Computed values

* GaMoO2 (P21/m), nonmagnetic calculation: r²SCAN volume 12.2 Å³ per atom